According to r2SCAN+rVV10, HgIn2GaSnP5 [C2, No. 5] has a density ρ of 5.32 g cm⁻³, an E_hull (compound itself excluded from the hull) of 28 meV/atom and a crystal binding energy relative to isolated atoms of 3.26 eV atom⁻¹. At the r2SCAN level, W5Re2C7 [P-6m2] shows a density ρ of 15.85 g cm⁻³, an E_hull (compound itself excluded from the hull) of 97 meV/atom, a crystal binding energy relative to isolated atoms of 7.78 eV atom⁻¹ and a DOS at the Fermi level of 0.17 per eV per atom. According to r2SCAN, NaLiMg2Zn4Ga2O10 [P21] has a density ρ of 4.49 g cm⁻³, an E_hull (compound itself excluded from the hull) of 35 meV/atom and a crystal binding energy relative to isolated atoms of 4.35 eV atom⁻¹. At the r2SCAN level, BaAgAl4Si2 [R-3m] shows a density ρ of 3.86 g cm⁻³, a crystal binding energy relative to isolated atoms of 3.79 eV atom⁻¹ and a DOS at the Fermi level of 0.192 per eV per atom. At the r2SCAN+rVV10 level, PbSnTe2 [P4/mmm] shows a density ρ of 7.31 g cm⁻³, an E_hull (compound itself excluded from the hull) of 8 meV/atom and a crystal binding energy relative to isolated atoms of 3.27 eV atom⁻¹. At the r2SCAN+rVV10 level, MnHf3Se7 [C2/m, No. 12] shows a density ρ of 7.13 g cm⁻³, an E_hull (compound itself excluded from the hull) of 11 meV/atom and a crystal binding energy relative to isolated atoms of 5.28 eV atom⁻¹. At the r2SCAN level, Sc2Zr2GeSi2Se [Pmmn, No. 59] shows a density ρ of 5.15 g cm⁻³, an E_hull (compound itself excluded from the hull) of 75 meV/atom, a crystal binding energy relative to isolated atoms of 5.53 eV atom⁻¹ and a DOS at the Fermi level of 0.43 per eV per atom. According to r2SCAN, Ti2Ru3Sb [P-3m1, No. 164] has a density ρ of 9.56 g cm⁻³, an E_hull (compound itself excluded from the hull) of 51 meV/atom, a crystal binding energy relative to isolated atoms of 5.74 eV atom⁻¹ and a DOS at the Fermi level of 0.60 per eV per atom.